Calculated properties

PBEsol run on H2 Na2 S1 Se1 (Pm, #6) finished: static relative permittivity = 8.7
LDA run on Fe6MnPdB4 (Amm2) finished: net spin moment = 0.99 μB/atom
PET-OMat-S+D3(BJ) (machine-learned potential) run on O2 Pt1 (P63mc, #186), (0001) biaxial strain, ε = -1% finished: mean atomic volume = 11.9 A^3/atom
r2SCAN run on α-WC, +1.6% uniaxial deformation along [0001] finished: mean density of states in a window of roughly ±0.2 eV centred on E_F = 0.122 states/eV per atom, strain energy = 7.560 meV atom⁻¹, applied uniaxial stress (σ > 0 for tension) = 14.35 GPa
r²SCAN-L run on Al2 As2 In3 P3 (R3m, #160) finished: mean atomic volume = 24.6 A^3/atom
BLYP run on Li1 Na1 Se3 Zr1 (C2/m, #12), +1.6% biaxial strain in (001), no Poisson relaxation finished: computed smallest direct gap = 1.457 eV
RS-DDH run on KLuSe2 (P-3m1), +1% biaxial strain in the (10-10) plane finished: computed smallest direct gap = 3.763 eV
HISS+SOC run on C5 Hf1 Si4 (Cm, #8) finished: mean density of states in a window of roughly ±0.2 eV centred on E_F = 0.213 states/eV per atom